crystal & space group & system & theory & remark & wave number within the harmonic approximation [1/cm] \\
\hline
alpha-quartz SiO2 & P3221 & Sn on Si's site next to interstitial O, charge +2, C1 symmetry, local vibrational mode: the only one, mainly a stretch of O-O & PBEsol at r²SCAN's lattice & its lab check passed, but had no case like this & 1402 \\